Compound	Space group	System	Functional	Remark	Result
Mn2SrF6	No. 162	T = 300 K	r2SCAN+U	-	κ_L 3.0 W/(m·K); lattice thermal conductivity κ_l in the absence of isotopic disorder 3.1 W/(m·K); κ_L at 100 nm grain size 2.4 W/(m·K); phonon thermal diffusivity D_ph 1.3 mm²/s; heat capacity at constant volume (C_v) 2.41 MJ/(m³ K); heat-capacity-weighted anharmonic linewidth-to-frequency ratio in percent 4.2
Y2GeO5	No. 14	electrons	HSE06 + SOC	-	thermoelectric power (TEP) at 300 K with doping of 1e+18 per cubic centimetre -399 μV/K; thermoelectric power (TEP) at 300 K with doping of 1e+19 per cubic centimetre -209 μV/K; thermoelectric power (TEP) at 300 K with doping of 1e+20 per cubic centimetre -67 μV/K
InYSeS	No. 187	-	r2SCAN+rVV10	-	rms vibrational amplitude of yttrium in the c direction at 298 K 0.114 angstrom; rms displacement of Y perpendicular to c at 298 K 0.083 angstrom; rms vibrational amplitude of indium in the c direction at 298 K 0.341 angstrom; rms displacement of In perpendicular to c at 298 K 0.166 angstrom; rms vibrational amplitude of selenium in the c direction at 298 K 0.102 angstrom; rms displacement of Se perpendicular to c at 298 K 0.096 angstrom
AuY2O4	No. 139	-	r2SCAN	has imaginary modes; without LO-TO splitting	highest phonon wavenumber at q = 0 (without LO–TO splitting) 711 cm⁻¹
BaSb2O6	No. 162	-	r2SCAN	-	Frohlich parameter (hole) 6.5; Frohlich parameter (electron) 2.4
AlOCl	No. 59	T = 300 K	r2SCAN+rVV10	-	median phonon group velocity (heat-carrying modes, κ_max direction) 4.6 km/s; κ-weighted median phonon lifetime for transport along the most conductive direction 23 ps
Ti2Se9	No. 2	-	r2SCAN+rVV10	without LO-TO splitting	highest phonon wavenumber at q = 0 (without LO–TO splitting) 355 cm⁻¹
AlGaTeS	No. 156	-	r2SCAN and r2SCAN+rVV10	signs depend on the cell's orientation	electronic EO coefficient r22^el -1.55 pm/V; electronic EO coefficient r51^el 1.26 pm/V; electronic EO coefficient r33^el -0.92 pm/V; electronic EO coefficient r13^el 0.89 pm/V
Cr2TiO4	I41/amd	at 300 K	r2SCAN+U	-	median group velocity of heat-carrying phonons along the direction of lowest thermal conductivity 1.3 km/s; τ_median of heat carriers along the axis of smallest κ 9.2 ps
InAsS4	No. 82	-	r2SCAN+rVV10	-	average volume per atom 25.3 Å^3/atom
Zn4B6O13	I-43m	electrons	r2SCAN + SOC	-	thermoelectric power (TEP) at 900 K with doping of 1e+18 per cubic centimetre -581 μV/K; thermoelectric power (TEP) at 900 K with doping of 1e+19 per cubic centimetre -384 μV/K; thermoelectric power (TEP) at 900 K with doping of 1e+20 per cubic centimetre -196 μV/K; thermoelectric power (TEP) at 900 K with doping of 1e+21 per cubic centimetre -57 μV/K
Cu2AuInS4	I-42m	-	r2SCAN	-	mean on-site force constant Φ_ii of Cu 88 N/m; mean on-site force constant Φ_ii of Au 61 N/m; mean on-site force constant Φ_ii of In 137 N/m; mean on-site force constant Φ_ii of S 134 N/m
ZnCa2SbN	No. 123	holes	r2SCAN + SOC	The undoped crystal's own electrons and holes change the coefficient by 10 μV/K or more up to 10²¹ per cm³ at 300 K, up to 10²¹ at 600 K and up to 10²¹ at 900 K, and the second set's often at heavier doping and lower temperature too. Those values hang on the overlap, and on giving electrons and holes the same relaxation time. r2SCAN can close a real gap. HSE06 gives these bands no gap	(PF/τ)_max (300 K) 2.0 ×10¹⁰ W/(m K² s); (PF/τ)_max (600 K) 6.3 ×10¹⁰ W/(m K² s); (PF/τ)_max (900 K) 9.9 ×10¹⁰ W/(m K² s)
RbLi2(BH4)3	P6222	-	r2SCAN	-	distance to the convex hull 7 meV/atom; atomization energy per atom 3.20 eV atom⁻¹; density ρ 1.33 g/cm³
Ba2Zn2P2O	C2/m	-	HSE06	-	high-frequency dielectric constant 7.27; refr. index 2.70; optical birefringence 0.250; below-bandgap Fresnel reflectance 0.211; α_el 24.3 Å³ per formula unit
NiO2	R-3m	at 600 K	r2SCAN+U+rVV10	-	median phonon group velocity (heat-carrying modes, κ_max direction) 4.6 km/s; κ-weighted median phonon lifetime for transport along the most conductive direction 12 ps